Calculated properties

The band of the symmetric O-C stretch of CH bonded to two O (mixed with the bend of CH bonded to two O; one mode per cell) at the reacting site after the step O-HfCl3* + HCOOH → O-HfCl2(O2CH)* + HCl (earlier: HfCl4 binds at O-H and loses Cl as HCl) on α-cristobalite SiO₂(101) slab bearing 4.9 single silanols (≡Si-OH) per square nanometer of surface (1.6 nm² surface cell) was studied in rev-vdW-DF2 (remark: such values missed their lab check in r2SCAN+rVV10; the product may have lower forms), where its harm. freq. equals 1341 cm-1.